Calculated properties

gas-phase proton-transfer reaction WH(CH3)5 + H2 → WH2(CH3)4 + CH4; ωB97X-D3(BJ); d(W–H) of the new bond in the first product 1.68 angstrom; Mayer bond order of the new W-H bond in the first product 0.92; q_W (Hirshfeld, product 1) 0.54 e; H-C distance (new bond, second product) 1.10 angstrom; Mayer bond index for the H-C bond formed in the second product 1.00